DFT results

| Crystal | Symmetry | Functional | Remark | Result |
|---|---|---|---|---|
| ZrWGeSi3 | P4mm | PET-OMAD-S (machine-learned potential) | - | Voigt–Reuss–Hill shear modulus 105.9 GPa; VRH Young's modulus 259.2 GPa; C11 245.5 GPa; C12 118.4 GPa; C13 91.81 GPa; C33 319.4 GPa |
| FeNi3B2 | Fmm2 | PET-OMat-S (machine-learned potential) | not the ground state | Voigt–Reuss–Hill shear modulus 97.19 GPa; VRH Young's modulus 257.5 GPa; Poisson's ratio (Voigt–Reuss–Hill average) 0.325; polycrystalline longitudinal sound velocity 6.858 km/s; speed of sound (shear waves, polycrystal) 3.493 km/s; Debye temperature derived from elastic moduli 564.3 K |
| HfRuSi | Pnma | DFT (PBEsol) | - | Voigt–Reuss–Hill shear modulus 90.55 GPa; VRH Young's modulus 237.3 GPa; Poisson's ratio (Voigt–Reuss–Hill average) 0.310; polycrystalline longitudinal sound velocity 5.474 km/s; speed of sound (shear waves, polycrystal) 2.869 km/s; Debye temperature derived from elastic moduli 383.4 K |
| AgSiSb | R3m | PET-OMat-S (machine-learned potential) | - | Voigt–Reuss–Hill shear modulus 17.08 GPa; VRH Young's modulus 45.13 GPa; C11 65.48 GPa; C12 16.80 GPa; C13 19.88 GPa; C33 165.7 GPa |
| Zr2Ti2PbAs | I4mm | MACE-MPA-0 (machine-learned potential) | - | Voigt–Reuss–Hill shear modulus 53.13 GPa; VRH Young's modulus 139.4 GPa; C11 150.6 GPa; C12 104.6 GPa; C13 103.2 GPa; C33 200.0 GPa |
| CdMg2SeTe2 | C222 | SevenNet-l3i5 (machine-learned potential) | doubtful: the cell is unstable against strain in DFT | Voigt–Reuss–Hill shear modulus 12.91 GPa; VRH Young's modulus 35.26 GPa; Poisson's ratio (Voigt–Reuss–Hill average) 0.366; polycrystalline longitudinal sound velocity 3.586 km/s; speed of sound (shear waves, polycrystal) 1.648 km/s; Debye temperature derived from elastic moduli 180.3 K |
| SnGe8C | R3m | PET-OMAD-S (machine-learned potential) | - | Voigt–Reuss–Hill shear modulus 31.69 GPa; VRH Young's modulus 82.12 GPa; C11 107.4 GPa; C12 44.10 GPa; C13 40.86 GPa; C33 139.9 GPa |
| Cu4Zn2Sn2Se7S | P1 | PET-MAD-S 1.6+D3(BJ) (machine-learned potential) | - | Voigt–Reuss–Hill shear modulus 24.25 GPa; VRH Young's modulus 64.63 GPa; maximum zone-centre phonon frequency ω_max of the modelled cell 299.7 cm^-1; Cu2ZnSnS4–Cu2ZnSnSe4 mixing energy (Pmn21 endmembers as reference) 2.542 meV/atom; Poisson's ratio (Voigt–Reuss–Hill average) 0.332; polycrystalline longitudinal sound velocity 4.151 km/s |